DFT-r2SCAN gives Hf10C9 in C2/c a states at the Fermi level per eV per atom of its element (Hf 5d) of 0.27 and a states at the Fermi level per eV per atom of its element (C 2p) of 0.099.
DFT-r2SCAN predicts that RhPd5Pt6 in Immm, no. 71 has a states at the Fermi level per eV per atom of its element (Rh 4d) of 1.61, a states at the Fermi level per eV per atom of its element (Pd 4d) of 1.17 and a states at the Fermi level per eV per atom of its element (Pt 5d) of 1.27.